Computed values

| crystal | case | functional | remark | ¹¹⁵In C_Q [MHz] | EFG asymmetry parameter η |
|---|---|---|---|---|---|
| reduced-density amorphous InGaZnO4 (ρ = 5.53 g cm⁻³) | In atom (neighbours O at 2.14, 2.16, 2.20, 2.25 and 2.45 Å; H at 1.80 Å; nearest metal Ga at 3.10 Å; 1.8 Å from the defect) at an O vacancy holding one H (charge -1; as H on metal; the missing O was bonded to 2 In and 1 Zn; nearest metals In at 2.0 Å, In at 2.1 Å, Zn at 2.7 Å, Zn at 3.5 Å and In at 3.6 Å) | HSE06 on r²SCAN geometries | such values missed their lab check, which had only other elements; a learned potential made the glass; it may ionize in a larger cell; metals trap two of the electrons, and in HSE06 such forms are almost never as stable as charge +1 | -246 | 0.57 |